First-principles data

Crystal & Symmetry & System & Functional & Remark & Result \\
\hline
MoP(10-10) slab & P63/mmc & thickness t = 8.3 Å & PBEsol & - & mean distance to the nearest neighbour 2.375 Å; distance between the film's outermost nuclei 7.448 Å; shortest distance between two atoms 2.307 Å \\
zinc-blende BAs & - & C_B, 1 out of 27 & PBE & - & lattice constant a 4.804 Å; mean distance from the doped site to its 4 nearest neighbours 2.086 Å; change in volume per atom -0.309 % \\
MgNb2O6(100) slab & P-421m & thickness t = 7.1 Å & PBEsol & doubtful: it includes the strain energy of another functional's geometry & surface energy 1.11 J/m² \\
Ag2CuAl2(001) slab & Immm & thickness t = 20.4 Å & revPBE+D3(BJ) & - & theoretical band gap 0.00 eV \\